DFT results

We ran WC on a (11-20) slab of Ca2F2S (~10 Å thick, indexed on the ordered crystal's axes, outermost Ca replaced by Pb) and found that its E_vac − E_CBM is 2.74 eV.
When CdSb2Sn (space group #122) is calculated with PBEsol, the volume is 34.3 Å³ per atom.
We ran MN15 on a scandium-for-zirconium substitution (Sc_{Zr}) in AgF11FeZr2 (space group #12) (1 of 4 replaced) and found that its calculated energy gap between occupied and unoccupied states is 0.000 eV, its cell spin magnetic moment is 9 μB and its largest on-site spin moment is 4.121 μB.
When B2CrMg2MnY4 (space group #139) is calculated with SCAN+rVV10, the spin polarisation in the vicinity of the Fermi level is -29.37 % and the largest on-site spin moment is 3.489 μB.
When the neutral antimony vacancy (V_{Sb}) in LiMnSb (space group #129) (24-atom cell, μi = μi(pure element)) is calculated with r²SCAN, the ΔEf is 3.49 eV.
We ran PBEsol on a neutral H interstitial in Ti5In2 (space group C2/m) (28-atom cell, Ti-rich) and found that its ΔEf is -0.91 eV.
We ran rVV10 on a neutral Li interstitial in AuInTe2 (space group Pbcn) (32-atom cell, from the pure elements) (remark: doubtful) and found that its ΔEf is -0.86 eV.
We ran mBEEF on FeNi5P (space group #123) and found that its N(E) within ~0.4 eV of EF is 0.488 states/eV per atom, its spin polarisation in the vicinity of the Fermi level is -34.08 % and its largest on-site spin moment is 3.361 μB.